Computed values

Q: What does r2SCAN give for TlV2O5 (Pmmn)?
A: The volume is 15.2 Å³/atom.

Task: estimate the rev-vdW-DF2 result for LiBaN (R-3m).
Answer: volume 20.7 Å³/atom

Q: What does optB86b-vdW give for BiCdO2Br (I4mm)?
A: The density is 7.55 g/cm³ and the energy above competing phases is 48 meV/atom.

Task: estimate the PBE result for Zr3Ru4Si4 (Immm).
Answer: net magnetic moment 0.00 μB/atom